Simulation summary

At the LDA level, ordered W0.5Mo0.5N(11-20) surface (P6_3/mmc, no. 194) (film thickness 7.0 Å) shows an average nearest-neighbor distance ⟨dNN⟩ of 2.090 Å, a film thickness measured between the outermost atomic centers of 5.481 Å and a separation of the closest pair of atoms of 2.048 Å.

According to LDA, a two-dimensional crystal of SnSSe (Cm, no. 8) (2L) (remark: doubtful) has an electron effective mass m* of 0.34 m_0.

According to r2SCAN+D3(BJ), a neutral Te vacancy in TaMoS3Te (P3m1) (24-atom cell) has an average displacement of first-nearest-neighbor atoms away from the defect site of -0.055 Å and a largest displacement magnitude among host-lattice atoms of 0.067 Å.

At the PET-OMat-S (machine-learned potential) level, TiTaSi4 (Amm2, no. 38) shows an enthalpy of formation of -0.44 eV per atom.

According to LDA, the (100) surface of Al2SeS (Pmn21) (7.5 Å film) (remark: doubtful: it includes the strain energy of another functional's geometry) has a specific surface energy of 0.64 J/m².

At the r²SCAN level, V(Sb)[0] in B2AsSb (P-4m2, no. 115) (relative to the pure elements, supercell of 32 atoms) (remark: doubtful: it includes the strain energy of another functional's geometry) shows an E_form of 5.14 eV.

At the LDA level, the (001) surface plane of rubidium fluoride (RbF) (Fm-3m, no. 225) (film thickness 10.9 Å) shows an average nearest-neighbor distance ⟨dNN⟩ of 2.695 Å, a film thickness measured between the outermost atomic centers of 8.207 Å and a separation of the closest pair of atoms of 2.689 Å.

At the RPBE level, ordered Cd0.5Hg0.5Te (P-4m2, no. 115) shows a ΔH_mix relative to CdTe (F-43m) and HgTe (F-43m) of 4.601 meV atom⁻¹.